optB86b-vdW gives GeSiCSn (space group R3m) (remark: doubtful: it includes the strain energy of another functional's geometry) an E_form of 0.18 eV/atom.

TPSS gives Pd2Ge (space group P6_3/mmc, No. 194) (remark: doubtful: it includes the strain energy of another functional's geometry) an E_form of -0.44 eV/atom.

PW91 gives Cd5ZnS5Se (space group P3m1) (remark: doubtful: it includes the strain energy of another functional's geometry) an E_form of -0.65 eV/atom.

MACE-MPA-0 (machine-learned potential) predicts that Ni3HgC (space group Pm-3m, No. 221) has an E_form of 0.13 eV/atom.